Simulation summary

Within HSE06 hybrid DFT, substitutional Al on the Ni site in tetragonal RuNi2Ga3 (P4/mmm) (substituted fraction x = 1/8) is found to have a density of states within about 0.4 eV of the Fermi level of 0.273 states/eV per atom.

Neutral Ba on the Ir site in hexagonal BaIr2Ga9 (P6/mmm) (24 atoms per supercell) was studied in DFT-LDA, where its density of states within about 0.4 eV of the Fermi level equals 0.402 states/eV per atom.